| Formula | Symmetry | Case | Theory | Remark | E<sub>surf</sub> [J/m²] |
|---|---|---|---|---|---|
| tetragonal platinous sulfide (101) surface | - | d<sub>slab</sub> = 9.2 Å | RPBE | doubtful: it includes the strain energy of another functional's geometry | 0.63 |
| In2GaP3 | Imm2 | (100) surface, 6.0 Å film | PET-OMat-S (machine-learned potential) | - | 0.65 |
| AuCuIn2 | P-3m1 | (10-10) surface, 3.6 Å film | PBEsol | - | 0.81 |
| CaMnO3 | Pnma | (100) surface, 8.0 Å film | LDA | not the ground state; doubtful: it includes the strain energy of another functional's geometry | 1.44 |